Calculations on IrTi$_{7}$ (No. 10) with AM05 (remark: doubtful: it includes the strain energy of another functional's geometry) yield an energy relative to the Fm$\bar{3}$m phase of -110.5 meV per atom.
Calculations on HgCd$_{6}$Te$_{7}$ (No. 119) with optB88-vdW (remark: doubtful: it includes the strain energy of another functional's geometry) yield an enthalpy of formation of -0.35 eV atom⁻¹.
Calculations on CdBeSeTe (No. 160) with HSE06 hybrid DFT yield an enthalpy of formation of -0.48 eV atom⁻¹.
Calculations on CO$_{2}$ (No. 136) (at 4 gigapascals) with r2SCAN+D3(BJ) yield a lowest q = 0 optical phonon frequency ν$_{opt}$ (minus sign if imaginary) of 146.0 cm^-1.